DFT results

* PbLuMn₂Te₈ in Amm2: r²SCAN+rVV10 net spin moment 0.00 μ_B/atom
* Lu₂ZnS₄ in P6₃mc: r2SCAN net spin moment 0.00 μ_B/atom